C in Fd-3m, N on C's site next to a vacancy of C, net spin 2 μB at charge -1 and 1 μB at charge -2 by HSE -> ΔQ (-1/-2) 0.39 amu^½ Å, maximum displacement of any atom between the q = -1 and q = -2 geometries 0.04 Å
bixbyite In2O3 in Ia-3, Rh substitutional on In (Rh_In), In site surrounded by 6 O atoms averaging 2.18 Å away, m_tot(q = +1) = 1 μB, m_tot(q = 0) = 0 μB by HSE -> ΔQ (+1/0) 1.31 amu^½ Å, maximum displacement of any atom between the q = +1 and q = 0 geometries 0.09 Å
monoclinic ZrO2 in P2_1/c, Ga substitutional on Zr (Ga_Zr), total spin moment of 2 μB in the +1 charge state and 1 μB in the 0 charge state, with a metastable structure in the 0 charge state by r²SCAN (remark: the same atoms are lower as another defect) -> ΔQ (+1/0) 2.72 amu^½ Å, maximum displacement of any atom between the q = +1 and q = 0 geometries 0.24 Å
N on O's site near the interface of Al2O3 on GaN(0001), 2.7 Å into the amorphous Al2O3 from interface 1, the Ga face, (0001), of GaN against Al2O3, at a site bonded to 3 Al by HSE (remark: one site in one model; the glass itself may hold the carrier; includes a wider rearrangement of the stack; not converged with the cell's size; this method missed its lab check; includes rebonding) -> ΔQ (+1/0) 20.0 amu^½ Å
alpha-quartz SiO2, defect pair of a Hf substitutional on Si and a Na interstitial (Hf_Si–Na_i), spin-polarized, total moment 0 μB at charge state +1 and 1 μB at charge state 0 by HSE (remark: one charge is never the lowest (negative U)) -> ΔQ (+1/0) 4.47 amu^½ Å, maximum displacement of any atom between the q = +1 and q = 0 geometries 0.39 Å
wurtzite AlN in P63mc, Cr on Al's site, net spin 2 μB at charge +1 and 3 μB at charge 0 by r²SCAN -> ΔQ (+1/0) 1.03 amu^½ Å, maximum displacement of any atom between the q = +1 and q = 0 geometries 0.14 Å
4H-SiC, defect pair of a Be substitutional on Si and a Mg substitutional on Si (Be_Si–Mg_Si), both defect sites at hexagonal (h) Si positions, net magnetization 1 μB in charge state -1 and 0 μB in charge state -2, with charge state -2 in a metastable structure by HSE (remark: the spin is unsure) -> ΔQ (-1/-2) 0.83 amu^½ Å, maximum displacement of any atom between the q = -1 and q = -2 geometries 0.08 Å
monoclinic Ga2O3, Re substitutional on Ga (Re_Ga), Ga site surrounded by 6 O atoms averaging 2.00 Å away, m_tot(q = +3) = 1 μB, m_tot(q = +2) = 2 μB by HISS -> ΔQ (+3/+2) 2.32 amu^½ Å, maximum displacement of any atom between the q = +3 and q = +2 geometries 0.15 Å
near-interface O vacancy in HfO2/Ge(001), 0.2 Å into the amorphous HfO2 from interface 2, the lower (001) face of Ge against HfO2, at a site bonded to 2 Ge + 1 Hf by HSE (remark: one site in one model; one charge is only metastable; includes a wider rearrangement of the stack; the carrier is trapped on other atoms nearby; this method missed its lab check; includes rebonding) -> ΔQ (+1/0) 39.1 amu^½ Å
zinc-blende GaAs, Ga on the As site (Ga_As), spin-polarized, total moment 1 μB at charge state -1 and 0 μB at charge state -2 by HISS -> ΔQ (-1/-2) 2.38 amu^½ Å, maximum displacement of any atom between the q = -1 and q = -2 geometries 0.13 Å
wurtzite GaN, defect pair of a Fe substitutional on Ga and a Ga vacancy defect (Fe_Ga–v_Ga), spin-polarized, total moment 3 μB at charge state +1 and 2 μB at charge state 0 by DD-r2SCAN (remark: the spin is unsure; may be a broken-symmetry spin state) -> ΔQ (+1/0) 1.82 amu^½ Å, maximum displacement of any atom between the q = +1 and q = 0 geometries 0.18 Å
Ge on Hf's site near the interface of monoclinic HfO2(001) on amorphous SiO2, 0.5 Å from interface 2 on the m-HfO2 side, 7-fold O-coordinated site by HSE (remark: one site in one model; involves a charge at which the stack's own anions bond to each other; this method missed its lab check; includes rebonding) -> ΔQ (+2/0) 9.1 amu^½ Å